compound & system & method & result \\
\hline
vapor-phase conversion of PtCl2(CO) into PtH(OH)Cl2(CO) via H2O oxidative addition & - & ωB97X-D3(BJ) & separation in the product of the oxygen and hydrogen atoms whose bond was cleaved 2.68 angstrom; MBO of the broken O–H bond in the product 0.06; length of the new platinum–oxygen bond in the reaction product 1.91 angstrom; Pt–O Mayer bond order in the product (new bond) 0.90; length of the new platinum–hydrogen bond in the reaction product 1.51 angstrom; Pt–H Mayer bond order in the product (new bond) 0.91 \\
the transition state of the gas-phase oxidative addition RhCp(CO) + H2O → RhHCp(OH)(CO) & singlet path & ωB97X-D3(BJ) & breaking oxygen–hydrogen bond distance 1.47 angstrom; Mayer bond order (MBO) of the O–H bond being broken 0.29; length of the forming Rh–O bond 2.08 angstrom; Rh–O Mayer bond order (forming bond) 0.57; length of the forming Rh–H bond 1.57 angstrom; Rh–H Mayer bond order (forming bond) 0.64 \\
gas-phase reaction Si(CH3)3(NHSi(CH3)3) + Si(O)(OSiH3)3 → Si(CH2)(CH3)2(NHSi(CH3)3) + Si(OH)(OSiH3)3 & second reactant: a molecular model of a non-bridging oxygen, which is an Si-O radical; surface modeled: silica & ωB97X-D3(BJ) & r_O–H (new bond in product 2) 0.96 angstrom; second-product Mayer bond order for the newly created O–H bond 0.93; q$_{Hirshfeld}$(O) at the reaction site in the second product -0.31 e \\
gas-phase oxidative-addition TS for Ru(CO)$_{4}$ + CH$_{3}$OH → RuH(CH$_{3}$O)(CO)$_{4}$ & singlet path & ωB97X-D3(BJ) & breaking oxygen–hydrogen bond distance 1.41 angstrom; Mayer bond order (MBO) of the O–H bond being broken 0.27; length of the forming Ru–O bond 2.13 angstrom; Ru–O Mayer bond order (forming bond) 0.44; length of the forming Ru–H bond 1.67 angstrom; Ru–H Mayer bond order (forming bond) 0.60 \\